Calculations on the band of the antisymmetric Mo-Cl stretch of Cl bonded to Mo (the higher in wavenumber of 2 such; one mode per cell) at the reacting site before the step O-MoCl4* + NH3 → O-MoCl3(NH2)* + HCl (earlier: MoCl5 binds at O-H and loses Cl as HCl) on α-cristobalite SiO2(101) with 4.9 single silanols per nm² (1.6 nm² cell) with DFT-PBEsol (remark: such values missed their lab check in r2SCAN+rVV10) yield a harmonic wavenumber of 435 cm-1.
With HSE06 at r2SCAN's lattice, we obtain for the fluorine–carbon complex (F_O–C_Al) in α-aluminum(III) oxide (R-3c) (charge 0, C1 symmetry, local vibrational mode: the 2nd highest of 2) (remark: its lab check passed, but had no case like this; may lie within the host's longitudinal optical band) a harmonic wavenumber of 920 cm-1.
Calculations on the band of the Si-H stretch of SiH bonded to three C (one mode per cell) at the reacting site before the step SiH2(g) + H* → SiH3* (at a surface Si atom at a step's edge; with very narrow terraces) on H/4H-SiC(000-1) with bilayer steps (2.6 nm² cell) with rev-vdW-DF2 yield a harmonic wavenumber of 2065 cm-1.
With r2SCAN+rVV10, we obtain for a gain peak (mostly the symmetric Ge-H stretch of GeH3 bonded to Si) in the infrared difference spectrum (after less before, reacting groups only, field normal to the surface, 20 cm-1 line width) of the step GeH4(g) → GeH3* + H* (at two neighbouring top atoms (bare Si and bare Si)) on otherwise H-saturated Si(111) surface (1.2 nm² cell) (remark: the product may have lower forms) a harmonic wavenumber of 2121 cm-1.
Calculations on the band of the O-H stretch of OH bonded to two Zr (4 modes per cell) at the reacting site before the step O-H* + MoO2Cl2 → O-MoO2Cl* + HCl on hydroxylated monoclinic ZrO2(-111) (bridging OH density 4.5 nm⁻²) (1.3 nm² cell) with rev-vdW-DF2 (remark: such values missed their lab check in r2SCAN+rVV10) yield an intensity-weighted mean harmonic frequency of 3644 cm-1.
With ωB97X-D3(BJ), we obtain for gaseous ClF3⁻ (doublet, anion of: chlorine trifluoride) a mode 1 harmonic frequency (6 modes sorted low to high) of 138 cm-1, a mode 2 harmonic frequency (6 modes sorted low to high) of 236 cm-1, a mode 3 harmonic frequency (6 modes sorted low to high) of 322 cm-1, a mode 4 harmonic frequency (6 modes sorted low to high) of 370 cm-1, a mode 5 harmonic frequency (6 modes sorted low to high) of 488 cm-1 and a mode 6 harmonic frequency (6 modes sorted low to high) of 538 cm-1.
With r2SCAN+rVV10, we obtain for the band of the bend of OH bonded to two Hf (mixed with the wag of OH2 bonded to Hf; bend of OH bonded to Hf; the lower in wavenumber of 2 such; 5 modes per cell) on OH-covered monoclinic HfO2(-111) (2.3 terminal OH nm⁻², 2.3 bridging OH nm⁻², 2.3 H2O nm⁻²) (1.3 nm² cell) (remark: such values missed their lab check in r2SCAN+rVV10) an intensity-weighted mean harmonic frequency of 762 cm-1 and a harmonic freq. (deuterated, H → D) of 573 cm-1.
Calculations on a nitrogen dopant on an oxygen site (N_O) in anatase (titanium(IV) oxide) (charge -1, C2v symmetry, local vibrational mode: the only one) with RPBE at r2SCAN's lattice (remark: its lab check passed, but had no case like this; may lie within the host's longitudinal optical band) yield a harmonic wavenumber of 900 cm-1.
Calculations on the band of the bend of NH bonded to two Si (the higher in wavenumber of 2 such; one mode per cell) at the reacting site before the step N-H* + SiMe3Cl → N-SiMe2Cl* + CH4 on β-Si3N4(0001) surface terminated with 6.0 NH2 and 6.0 NH per nm² (1.5 nm² cell) with rev-vdW-DF2 (remark: such values missed their lab check in r2SCAN+rVV10) yield a harmonic wavenumber of 1188 cm-1.
Calculations on gaseous TaH2F⁺ (doublet, cation of: fluorodihydridotantalum) with ωB97X-D3(BJ) yield a mode 1 harmonic frequency (6 modes sorted low to high) of 445 cm-1, a mode 2 harmonic frequency (6 modes sorted low to high) of 511 cm-1, a mode 3 harmonic frequency (6 modes sorted low to high) of 705 cm-1, a mode 4 harmonic frequency (6 modes sorted low to high) of 819 cm-1, a mode 5 harmonic frequency (6 modes sorted low to high) of 2030 cm-1 and a mode 6 harmonic frequency (6 modes sorted low to high) of 2040 cm-1.
Calculations on the band of the O-H stretch of OH bonded to Ga and In (2 modes per cell) on amorphous InGaZnO4 with 6.9 OH per nm² (1.2 nm² cell) with r2SCAN+rVV10 (remark: such values missed their lab check in r2SCAN+rVV10; one small patch, and a learned potential made the glass) yield an intensity-weighted mean harmonic frequency of 3786 cm-1, a 0→1 transition wavenumber (Morse oscillator estimate) of 3600 cm-1 and a harmonic freq. (deuterated, H → D) of 2757 cm-1.
Calculations on the band of the Si-H stretch of SiH3 bonded to Si (one mode per cell) at the reacting site after the step SiH4(g) → SiH3* + H* (at the two atoms of one dimer (bare Si and bare Si)) on clean Si0.5Ge0.5(001)-2×1 (2.5 nm² cell) with rev-vdW-DF2 (remark: the product may have lower forms) yield a harmonic wavenumber of 2134 cm-1.